Simulation summary

When CdSbO2F (P21/m, no. 11) is calculated with SevenNet-0+D3(BJ) (machine-learned potential) (remark: doubtful: the cell is unstable against strain in DFT), the VRH shear modulus G is 13.24 GPa, the Young's modulus (Voigt–Reuss–Hill average) is 36.63 GPa and the Poisson's ratio νH in the Hill approximation is 0.383.
We ran DFT-PBEsol on a tin substitutional on tantalum in Ta2NiO6 (P42/mnm, no. 136) (substitution level 1/8) (remark: doubtful: the moment doesn't fit the electron count, so bands are partly filled on this k-mesh) and found that its M_tot per cell is 7.22 Bohr magnetons and its maximum atom-resolved spin moment is 1.565 Bohr magnetons.
When Cu2YbSi2 (I4/mmm, no. 139) is calculated with DFT-PBEsol, the D(E) averaged from about 0.2 eV below to about 0.2 eV above EF is 1.202 states/eV per atom.
When AuRh2Y2 (P4/mbm, no. 127) is calculated with DFT-PBEsol, the second-order elastic constant C33 is 157.0 GPa, the second-order elastic constant C44 is 42.59 GPa, the Poisson's ratio νH in the Hill approximation is 0.365, the isotropic aggregate VP is 4.168 km/s, the shear sound speed (polycrystalline) is 1.921 km/s and the Debye characteristic temperature from elastic data is 239.2 K.